DFT results

## reaction Si2H6* → 2 SiH3* on Si-terminated C54-TiSi2(111) precovered with 10.3 CH3 per nm², surface cell area 1.36 nm²
rev-vdW-DF2 results
remark: the layer has a lower arrangement that the search missed; the barrier may be too high, as the path starts above the reactants' lowest state; the surface itself rearranges; the program warned about an electronic state; counts from the reactant's rearranged layer; the top may be too high, as its layer is in a higher form than the reactant's; may include a further rebuilding of the surface; the barrier may be too low, as DFT didn't follow the whole path
Si-Si distance in the transition state (breaking bond): 4.33 Å
magnitude of the transition state's imaginary frequency (rigid slab): 48 cm-1
net Bader charge on the adsorbate in the transition state: -0.14 e
zero-point correction to the forward barrier: -0.16 eV